DFT results

Mg2GeO4 (Fd-3m), Gd on Mg's site
functional: r²SCAN with HSE06 band edges
remark: further charges may be stable
number of unpaired spins in the +1 charge state (4f electrons not counted): 0.00
number of unpaired spins in the 0 charge state (4f electrons not counted): 1

KErO<sub>2</sub> (R-3m), Er interstitial
functional: r²SCAN with HSE06 band edges
remark: further charges may be stable
number of unpaired spins in the +3 charge state (4f electrons not counted): 0.00
number of unpaired spins in the +2 charge state (4f electrons not counted): 1
number of unpaired spins in the +1 charge state (4f electrons not counted): 2

CaBi<sub>6</sub>V<sub>4</sub>O<sub>20</sub> (P-1), Pm atom occupying a Ca lattice site
functional: r²SCAN with HSE06 band edges
remark: further charges may be stable
number of unpaired spins in the +1 charge state (4f electrons not counted): 0.00
number of unpaired spins in the 0 charge state (4f electrons not counted): 1

Cs3Pr2PmS6 (C2/m), Pm vacancy
functional: r²SCAN+rVV10 with HSE06 band edges
remark: further charges may be stable
number of unpaired spins in the +3 charge state (4f electrons not counted): 0.00
number of unpaired spins in the +1 charge state (4f electrons not counted): 0.00
number of unpaired spins in the -2 charge state (4f electrons not counted): 1
number of unpaired spins in the -3 charge state (4f electrons not counted): 0.00

TmOI (P4/nmm), Zr atom occupying a Tm lattice site
functional: r²SCAN+rVV10 with HSE06 band edges
number of unpaired spins in the +1 charge state (4f electrons not counted): 0.00
number of unpaired spins in the 0 charge state (4f electrons not counted): 1

Sr<sub>2</sub>(NO<sub>3</sub>)(OH)<sub>3</sub> (P-62m), Pm atom occupying a Sr lattice site
functional: r²SCAN with HSE06 band edges
remark: further charges may be stable
number of unpaired spins in the +1 charge state (4f electrons not counted): 0.00
number of unpaired spins in the 0 charge state (4f electrons not counted): 1

rhombohedral SmOF, Mg atom occupying a Sm lattice site
functional: r²SCAN with HSE06 band edges
remark: further charges may be stable
number of unpaired spins in the 0 charge state (4f electrons not counted): 1
number of unpaired spins in the -1 charge state (4f electrons not counted): 0.00

Y<sub>2</sub>TeSe<sub>2</sub> (Immm), Dy atom occupying an Y lattice site
functional: r²SCAN+rVV10 with HSE06 band edges
number of unpaired spins in the +1 charge state (4f electrons not counted): 1
number of unpaired spins in the 0 charge state (4f electrons not counted): 0.00

ordered CdGe<sub>0.5</sub>Si<sub>0.5</sub>P<sub>2</sub> (I-4), Sm atom occupying a Cd lattice site, on the 2c site with fractional coordinates (0, 0.5, 0.25)
functional: r²SCAN with HSE06 band edges
number of unpaired spins in the +1 charge state (4f electrons not counted): 0.00
number of unpaired spins in the 0 charge state (4f electrons not counted): 1
number of unpaired spins in the -1 charge state (4f electrons not counted): 0.00

CdGeP<sub>2</sub> chalcopyrite, Er atom occupying a Cd lattice site
functional: r²SCAN with HSE06 band edges
number of unpaired spins in the +1 charge state (4f electrons not counted): 0.00
number of unpaired spins in the 0 charge state (4f electrons not counted): 1

Sr<sub>2</sub>ScGaS<sub>5</sub> (Cmc2<sub>1</sub>), Pm atom occupying a Sr lattice site, Wyckoff position 4a (0, 0.13, 0.36)
functional: r²SCAN with HSE06 band edges
remark: further charges may be stable
number of unpaired spins in the +1 charge state (4f electrons not counted): 0.00
number of unpaired spins in the 0 charge state (4f electrons not counted): 1

NdBi<sub>2</sub>O<sub>4</sub>Br (P4/mmm), vacant Nd site
functional: r²SCAN with HSE06 band edges
remark: further charges may be stable
number of unpaired spins in the +2 charge state (4f electrons not counted): 1
number of unpaired spins in the -2 charge state (4f electrons not counted): 1
number of unpaired spins in the -3 charge state (4f electrons not counted): 0.00